Calculated properties

Calculations on a Vac_H^× center (site 1 of 2) in H3I3N2 in P21/m, no. 11 (32-atom host supercell) with r2SCAN+rVV10 yield a total spin moment per cell of 1 μ_B and a largest single-site spin moment (m_max) of 0.547 μ_B. Calculations on Pb2Pd6Sc in P-62m, no. 189 with r²SCAN yield a bulk modulus B0 of 120 GPa. With r²SCAN, we obtain for Co substituting for Cu in Cu2CdGeTe4 in I-42m (1 in 8) (remark: doubtful: the moment doesn't fit the electron count, so bands are partly filled on this k-mesh) a total spin moment per cell of 2.37 μ_B and a largest single-site spin moment (m_max) of 2.119 μ_B. With HSEsol, we obtain for the Ag3BrI2(100) surface in Imm2, no. 44 (slab thickness = 11.3 Å) an electron affinity of 4.07 eV. With HISS, we obtain for the AsAuSr(11-20) surface in P63/mmc, no. 194 (slab thickness = 11.1 Å) a theoretical band gap of 0.31 eV. With HSE06, we obtain for the GePtSb(001) surface in P21/c, no. 14 (slab thickness = 11.7 Å) (remark: doubtful: it includes the strain energy of another functional's geometry) a specific surface energy of 0.97 J/m^2. Calculations on the (010) surface of Ca3Ni2Ga3 in C2/m (6.1 Å film) with HSE06 (remark: doubtful: it includes the strain energy of another functional's geometry) yield a specific surface energy of 1.18 J/m^2. With PBEsol+DMFT, we obtain for Fe13Ge3 in Pm-3m a long-time d-shell moment in the paramagnet (maximum over sites) of 2.311 μ_B and a maximum instantaneous local moment of a d shell of 2.573 μ_B.